Simulation summary

Task: estimate the DFT (r2SCAN) result for SrCuN (Pnma, no. 62).
Answer: C44 48.6 GPa, C55 39.9 GPa and C66 38.5 GPa

Task: estimate the DFT (r2SCAN) result for Gd₅Sn₃O (I4/mcm, no. 140).
Answer: C11 121 GPa, C12 39.4 GPa, C13 44.9 GPa, C33 108 GPa, C44 50.4 GPa and C66 43.5 GPa